Compound	Symmetry	Case	Functional	Remark	Gallium-69 contact hyperfine constant [MHz]	b(⁶⁹Ga) (axial hf term, A∥ = a + 2b) [MHz]
GaN	-	Fe–H complex (Fe_Ga–Hᵢ), charge 0, spin 2, about Cs symmetry, nucleus: Ga with 4 N at 1.93 to 1.96 Å, 2.75 Å from the atom with the most spin, mean of 2 alike	DFT-HSE06	the isotropic part lacks core polarization	4.93	0.66
β-Ga₂O₃	C2/m	Ga-site vacancy (VGa), charge -2, spin 1/2, on the Ga site with 4 O at a mean 1.84 Å, about Cs symmetry, nucleus: Ga with 4 O at 1.82 to 1.87 Å, 3.26 Å from the atom with the most spin, mean of 2 alike	DD-PBE0 on HSE06 geometries	the state is in doubt; the isotropic part lacks core polarization	-3.06	0.42